## CsNa₂SbSe₃S (space group Cm)
DFT-r2SCAN results
orientationally averaged effective hole mass (harmonic average): 1.587 m0
maximum zone-centre vibrational frequency of the computational cell: 365.5 cm⁻¹
alloy formation enthalpy from the I4̄2m parent compounds CsNa₂SbSe₄ and CsNa₂SbS₄: 0.989 meV per atom

## Nb2Fe3Sn2 (space group R3m)
DFT (LDA) results
orientationally averaged effective hole mass (harmonic average): 1.107 m0

## Al₂S₂Se (space group Imm2)
PBEsol+D3(BJ) results
orientationally averaged effective hole mass (harmonic average): 0.790 m0

## Ge₅STe₄ (space group R3̄m)
DFT (LDA) results
remark: doubtful: the gap is so narrow that the bands may be inverted
orientationally averaged effective hole mass (harmonic average): 0.020 m0